Simulation summary

Formula & Symmetry & Functional & 5d orbital population per La atom (occupied states) & Barycentre of the filled part of the La 5d band referenced to the Fermi energy [eV] & 4f orbital population per La atom (occupied states) & Barycentre of the filled part of the La 4f band referenced to the Fermi energy [eV] & 4d orbital population per Ru atom (occupied states) & Barycentre of the filled part of the Ru 4d band referenced to the Fermi energy [eV] \\
\hline
RuLa$_6$Te$_5$ & C2/m & r2SCAN+rVV10 & 2.1 & -2.72 & 0.2 & -2.12 & 7.3 & -2.09 \\